First-principles data

| compound | space group | case | functional | remark | result | expt. |
|---|---|---|---|---|---|---|
| BN | F-43m | temperature: 300, grain: 20 | r²SCAN | - | lattice thermal conductivity along c at 300 K by the Boltzmann equation in r2SCAN 849.81 W/(m K) | thermal conductivity 749 W/(m K) (cubic, 300 K) |
| fluorite-type AuAl2 | - | - | r²SCAN | - | bulk modulus 119 GPa | - |
| Ca2CuNi2V3O12 | P21/c | temperature: 300 | Boltzmann equation in r2SCAN+U | without scattering by spins | mean lattice thermal conductivity at 300 K by the Boltzmann equation in r2SCAN+U 1.87 W/(m K); lattice thermal conductivity in its worst direction at 300 K by the Boltzmann equation in r2SCAN+U 1.69 W/(m K); ratio of the best direction's lattice thermal conductivity to the worst's at 300 K by the Boltzmann equation in r2SCAN+U 1.22 | - |
| Sr2MgTeO6(11-20) surface | R-3 | - | r²SCAN | - | surface energy 1.37 J/m2 | - |
| KInSnP2 | R3m | - | r²SCAN | - | density 3.89 g/cm³; energy above competing phases 38 meV/atom; cohesive energy 3.04 eV/atom | - |
| La2MnHfO6 | P21/c | temperature: 300 | Boltzmann equation in the hybrid HSE06 | without scattering by spins | mean lattice thermal conductivity at 300 K by the Boltzmann equation in HSE06 2.69 W/(m K); lattice thermal conductivity in its worst direction at 300 K by the Boltzmann equation in HSE06 2.51 W/(m K); ratio of the best direction's lattice thermal conductivity to the worst's at 300 K by the Boltzmann equation in HSE06 1.19 | - |
| Li3Sc2Ni2Zn3Sb5 | Imm2 | - | r²SCAN | - | theoretical band gap 0.13 eV | - |
| LiGa2 | P63/mmc | - | r²SCAN | - | density 4.76 g/cm³; energy above competing phases 12 meV/atom; states at Fermi level 0.32 per eV per atom | - |